Calculated properties

* Mn3NiAl4 (space group Pmmm): GGA-PBEsol volume 12.1 Å³ per atom
* V7Ir (space group No. 229): GGA-PBEsol density of states within about 0.2 eV of the Fermi level 1.164 states/eV per atom, shear modulus (Hill average) 55.98 GPa, Young's modulus (Hill average) 155.3 GPa, elastic constant C11 357.8 GPa, elastic constant C12 165.5 GPa, elastic constant C44 38.35 GPa
* BeIn2SiN4 (space group I-42m): DD-r²SCANH calculated band gap 2.84 eV
* AgGaSe2O8 (space group No. 12), uniaxial [001] strain of +1.2%: HSE12s calculated smallest direct gap 3.857 eV
* gamma-CuTi-type TiAg, uniaxial [110] strain of +1.6%: DFT-LDA (remark: doubtful) mean Fermi velocity 3.509 10⁵ m/s
* ZrZnPbAl (space group No. 47), -1.6% (001) biaxial strain: optB86b-vdW density of states within about 0.2 eV of the Fermi level 0.437 states/eV per atom
* ZnGeF6 (space group No. 163): GGA-PBEsol median energy of the optical transitions 12.74 eV
* RbCuF6 (space group No. 148), in the CsCuF6 lattice: DFT-LDA elastic constant C11 41.07 GPa, elastic constant C12 33.68 GPa, elastic constant C13 13.04 GPa, elastic constant C33 51.56 GPa, elastic constant C44 0.35 GPa
* LiTaOsSn (space group F-43m): PET-OMAD-S (machine-learned potential) (remark: without LO-TO splitting) top optical phonon 385 cm⁻¹
* BiSb3As4S4 (space group No. 8): r²SCAN+rVV10 calculated band gap 0.00 eV
* Ti2CSb (space group No. 194): OFR2 density of states within about 0.2 eV of the Fermi level 0.681 states/eV per atom
* CaCoNiSiGe (space group No. 99): GGA-PBEsol volume 15.3 Å³ per atom